DFT-PBEsol run on TaW3S4Se4 [P3m1] (remark: doubtful: it includes the strain energy of another functional's geometry) finished: formation energy = -0.82 eV/atom
DFT-PBE run on Cu3Al5 [Pmm2], -1.5% uniaxial strain along [001] (remark: doubtful) finished: energy relative to the unstrained cell = 0.521 meV/atom
hybrid DFT (HSE06) run on SnSi3 [R3m, rhombohedral], biaxially strained by +0.75% in the (0001) plane finished: calculated smallest direct gap = 0.572 eV
DFT-PBEsol run on zirconium(IV) sulfide (ZrS2), two-dimensional structure, in-plane ε_xx = ε_yy = -1.5% finished: lowest optical phonon at the zone centre (negative if imaginary) = 159.0 cm⁻¹